crystal, symmetry, system, measured, functional, result
InAlO2, I4mm, at 8 GPa, -, r²SCAN+D3(BJ), density ρ 5.154 g/cc; average nearest-neighbour interatomic distance 1.943 Å; ⟨d⟩ from the In site to its 4 NNs 2.192 Å
MgSnAs2, "R3m, No. 160", -, -, r2SCAN, density ρ 4.389 g/cc; average nearest-neighbour interatomic distance 2.582 Å; length of lattice vector a 4.285 Å; unit-cell edge length c 20.91 Å; ⟨d⟩ from the As site to its 4 NNs 2.630 Å
InAlN2, P3m1, -, -, PBEsol, density ρ 5.460 g/cc; average nearest-neighbour interatomic distance 1.982 Å; length of lattice vector a 3.319 Å; unit-cell edge length c 21.66 Å; ⟨d⟩ from the Al site to its 4 NNs 1.962 Å
LiCrO2, "C2/m, No. 12", -, -, PBEsol, density ρ 4.455 g/cc; average nearest-neighbour interatomic distance 2.002 Å; length of lattice vector a 4.853 Å; unit-cell parameter b 2.905 Å; unit-cell edge length c 5.078 Å; lattice parameter β (conventional cell) 108.8 °
Ta2HfNbCo6Al2, "P3m1, No. 156", -, -, PBE, density ρ 10.63 g/cc; average nearest-neighbour interatomic distance 2.512 Å; length of lattice vector a 4.944 Å; unit-cell edge length c 7.677 Å; ⟨d⟩ from the Al site to its 6 NNs 2.418 Å
ScBO3, Pmmn, -, "ScBO3 (calcite type, R-3c): density = 3.45 g/cm³", PBE, density ρ 3.205 g/cc; average nearest-neighbour interatomic distance 1.484 Å; length of lattice vector a 3.424 Å; unit-cell parameter b 5.143 Å; unit-cell edge length c 6.106 Å; ⟨d⟩ from the Sc site to its 12 NNs 2.594 Å
ordered ScIn0.5Ga0.5O3, "R3, No. 146", "ordering with R3 symmetry, 12% of pairs unlike", -, PBE, density ρ 5.205 g/cc; average nearest-neighbour interatomic distance 2.041 Å; length of lattice vector a 5.338 Å; unit-cell edge length c 28.73 Å
Li2SnMoO6, R3, -, -, PBEsol, density ρ 4.808 g/cc; average nearest-neighbour interatomic distance 1.942 Å; length of lattice vector a 5.237 Å; unit-cell edge length c 14.15 Å; ⟨d⟩ from the Sn site to its 6 NNs 2.094 Å
ordered Hf0.5Zr0.5S2, "I41/a, No. 88", -, -, PBE, density ρ 5.270 g/cc; average nearest-neighbour interatomic distance 2.488 Å; length of lattice vector a 6.231 Å; unit-cell edge length c 12.92 Å; ⟨d⟩ from the S site to its 2 NNs 2.545 Å
Mn3ZnN, "Pm-3m, No. 221", -2% biaxial strain parallel to (001), -, PBEsol, density ρ 8.074 g/cc; average nearest-neighbour interatomic distance 1.989 Å; minimum distance from Zn to its nearest neighbors 2.583 Å; first-shell Zn bond distance (max.) 2.623 Å; strain perpendicular to the (001) plane 1.036 %
Ba2CaSnH8, "P4mm, No. 99", -, -, PBE+D3(BJ), density ρ 4.212 g/cc; average nearest-neighbour interatomic distance 2.245 Å; length of lattice vector a 4.238 Å; unit-cell edge length c 9.690 Å; ⟨d⟩ from the Ca site to its 5 NNs 2.219 Å
TaPtS4, "P2/m, No. 10", -, -, PBE+D3(BJ), density ρ 7.308 g/cc; average nearest-neighbour interatomic distance 2.425 Å; length of lattice vector a 5.490 Å; unit-cell parameter b 3.495 Å; unit-cell edge length c 5.972 Å; lattice parameter β (conventional cell) 90.50 °
LiCH3Se3, "Pna21, No. 33", -, -, r²SCAN+D3(BJ), density ρ 2.598 g/cc; average nearest-neighbour interatomic distance 1.597 Å; length of lattice vector a 12.46 Å; unit-cell parameter b 8.389 Å; unit-cell edge length c 6.331 Å; average first-shell bond length around the Se site 1.646 Å
TiNb, "Pm-3m, No. 221", -, -, PBE, density ρ 6.704 g/cc; average nearest-neighbour interatomic distance 2.829 Å; length of lattice vector a 3.267 Å; smallest separation between any niobium atom and another atom 2.829 Å
Ag2Cd, "P63/mmc, No. 194", -, -, PBEsol, density ρ 9.687 g/cc; average nearest-neighbour interatomic distance 2.827 Å; length of lattice vector a 5.488 Å; unit-cell edge length c 17.25 Å; average first-shell bond length around the Ag site 2.838 Å
FeNbAs2Cl2, "P-6m2, No. 187", magnetic moments reversed on every other (0001) plane, -, PBE+D3(BJ), density ρ 5.725 g/cc; average nearest-neighbour interatomic distance 2.462 Å
ordered In0.8Ga0.2As0.4Sb0.6, "Cm, No. 8", -, -, PBEsol, density ρ 5.638 g/cc; average nearest-neighbour interatomic distance 2.626 Å; length of lattice vector a 14.67 Å; unit-cell parameter b 4.444 Å; unit-cell edge length c 10.86 Å; lattice parameter β (conventional cell) 119.7 °
ordered In0.5Al0.5P0.5As0.5, "P-4m2, No. 115", -, -, PBE, density ρ 4.135 g/cc; average nearest-neighbour interatomic distance 2.496 Å; length of lattice vector a 4.123 Å; unit-cell edge length c 11.70 Å; ⟨d⟩ from the Al site to its 4 NNs 2.460 Å
Cu, "Cmcm, No. 63", -, Cu (Fm-3m): density = 8900 kg/m³ (300 K), PBEsol, density ρ 8.855 g/cc; average nearest-neighbour interatomic distance 2.431 Å; length of lattice vector a 2.431 Å; unit-cell parameter b 7.926 Å; unit-cell edge length c 2.473 Å; smallest separation between any copper atom and another atom 2.431 Å
half-Heusler DyPtBi, -, +0.5% biaxial strain parallel to (001), -, PBE, density ρ 12.02 g/cc; average nearest-neighbour interatomic distance 2.940 Å; minimum distance from Dy to its nearest neighbors 2.940 Å; first-shell Dy bond distance (max.) 2.940 Å
NaCuNb2O6, "R3, No. 146", -, -, PBEsol, density ρ 5.401 g/cc; average nearest-neighbour interatomic distance 1.959 Å; length of lattice vector a 5.307 Å; unit-cell edge length c 13.93 Å; ⟨d⟩ from the Cu site to its 6 NNs 2.393 Å
AgAu3O2, "R-3m, No. 166", -, -, PBEsol, density ρ 11.75 g/cc; average nearest-neighbour interatomic distance 2.065 Å; length of lattice vector a 6.001 Å; ⟨d⟩ from the Au site to its 2 NNs 2.026 Å
ordered GeS0.5Te0.5, "P4/mmm, No. 123", -, -, PBE, density ρ 5.284 g/cc; average nearest-neighbour interatomic distance 2.882 Å; length of lattice vector a 4.076 Å; unit-cell edge length c 5.767 Å; ⟨d⟩ from the Ge site to its 6 NNs 2.883 Å
ordered Ga0.5Al0.5N, "P3m1, No. 156", -, -, PBEsol, density ρ 4.731 g/cc; average nearest-neighbour interatomic distance 1.910 Å; length of lattice vector a 3.148 Å; unit-cell edge length c 5.100 Å; ⟨d⟩ from the N site to its 4 NNs 1.923 Å